Computed values

| formula | space group | system | functional | relative coherence contribution to the lattice thermal conductivity at 300 K (BTE, r2SCAN, one element's mass changed) [%] | r2SCAN BTE 4ph share of heat-carrying phonon scattering at T = 300 K with mass substitution on one element [%] | Λ50 at 300 K (phonon BTE, r2SCAN, mass of one element changed) [nm] | a-axis lattice thermal conductivity κ_lat at 300 K with mass substitution on one element (r2SCAN, phonon BTE) [W/(m K)] | r2SCAN lattice thermal conductivity κ_lat in the b direction at 300 K from the Boltzmann transport equation with one element's mass altered [W/(m K)] | κph ∥ c (300 K, phonon BTE, DFT-r2SCAN, modified mass for one element) [W/(m K)] |
|---|---|---|---|---|---|---|---|---|---|
| MgB4 | Pnma, no. 62 | temperature: 300, grain: 20, mass of: Mg, mass: 1.0 | Boltzmann equation in r2SCAN, with Mg's mass set to 1 | 0.56 | 2.7 | 158.0 | 60.50 | 93.07 | 63.81 |
| Al2MgSiN4 | I-42m, no. 121 | temperature: 300, mass of: Al, mass: 69.7 | Boltzmann equation in r2SCAN, with Al's mass set to 69.7 | 0.13 | 1.6 | 248.5 | 103.96 | 103.96 | 91.96 |
| SnLi2Se3 | Cc, no. 9 | temperature: 300, mass of: Li, mass: 108.0 | Boltzmann equation in r2SCAN+rVV10, with Li's mass set to 108 | 7.71 | 17.2 | 52.2 | 1.30 | 1.28 | 1.67 |
| huntite-type YAl3B4O12 | - | temperature: 300, grain: 20, mass of: Al, mass: 69.7 | Boltzmann equation in r2SCAN, with Al's mass set to 69.7 | 4.41 | 9.2 | 33.9 | 8.70 | 8.70 | 11.29 |